CsGa7 intermetallic (space group R-3m, rhombohedral) by r²SCAN => reflectance at 450 nm 63 %, reflectance at 550 nm 61 %, reflectance at 633 nm 59 %, reflectance at 650 nm 59 %
La3Ni4Sn4 intermetallic (space group Immm, orthorhombic) by r²SCAN => reflectance at 450 nm 40 %, reflectance at 550 nm 42 %, reflectance at 633 nm 43 %, reflectance at 650 nm 44 %
ZrRhSn intermetallic (space group P-62c, hexagonal) by r²SCAN => reflectance at 450 nm 47 %, reflectance at 550 nm 55 %, reflectance at 633 nm 52 %, reflectance at 650 nm 52 %
Ti4MnBe3 intermetallic (space group P4/mmm, tetragonal) by r²SCAN => reflectance at 450 nm 56 %, reflectance at 550 nm 56 %, reflectance at 633 nm 54 %, reflectance at 650 nm 54 %